Simulation summary

Ta$_{5}$HfC$_{5}$ in C2/m, neutral interstitial B (B$_\text{i}$), 33-atom cell, from the pure elements
functional: r²SCAN+SOC
remark: doubtful: it includes the strain energy of another functional's geometry
formation energy: -1.19 eV

Cd$_{5}$S$_{3}$Te$_{2}$ in R3m
functional: HISS
calculated smallest valence-to-conduction band gap at the same k-point: 1.005 eV
hole conductivity effective mass (directional harmonic mean): 0.327 m_e

In$_{2}$Ag$_{3}$Ca$_{2}$(100) surface in C2/m, 10.2 Å film
functional: GGA-PBEsol
remark: doubtful: this method may have relaxed the cell to another structure than the given one
density of states within about 0.2 eV of the Fermi energy: 0.505 states/eV per atom

W$_{4}$TaN$_{5}$ in P$\bar{6}$m2, neutral antisite Ta on the W sublattice (Ta$_\text{W}$) (site 2 of 2), 40-atom cell, from the pure elements
functional: PET-OMAD-S (machine-learned potential)
formation energy: -2.30 eV

zinc silicate-V, Ga atom occupying a Zn lattice site (Ga$_\text{Zn}$) (site 2 of 3), 1 in 8
functional: r²SCAN+D3(BJ)-ATM
substitution energy: 1.79 eV

Ca$_{3}$Sr$_{4}$ in I4/mmm
functional: PET-MAD-S 1.6 (machine-learned potential)
remark: doubtful: it relaxed to a cell whose proportions differ from the given one's by over 8%
elastic tensor component C$_{44}$: 15.55 GPa
Poisson's ratio (Voigt–Reuss–Hill average): 0.277

SnMnS$_{3}$ in P2$_{1}$/m
functional: HSE
calculated electronic band gap: 0.00 eV

Rh$_{4}$TiCa$_{2}$As$_{3}$ in P$\bar{4}$m2, Sb atom occupying an As lattice site (Sb$_\text{As}$) (4-fold site), 1 in 9
functional: GGA-PBEsol
substitution energy: 0.38 eV

NiPdF$_{6}$(10$\bar{1}$0) surface in R$\bar{3}$, 5.7 Å film
functional: HSE
largest local magnetic moment (spin contribution): 1.813 μ_B

Pd$_{4}$Nb in I4/m
functional: GGA-PBEsol
remark: without LO-TO splitting
highest-frequency Γ mode without LO–TO splitting: 202 cm^-1

Al$_{2}$CuCr in P4/mmm, Mn atom occupying a Cr lattice site (Mn$_\text{Cr}$), 1 in 8
functional: r²SCAN
substitution energy: -0.49 eV

β-Y2Si2O7 in C2/m, Hf substituting for Y, 1 in 6
functional: rSCAN
total magnetization of the cell: 1 μ_B
largest local magnetic moment (spin contribution): 0.553 μ_B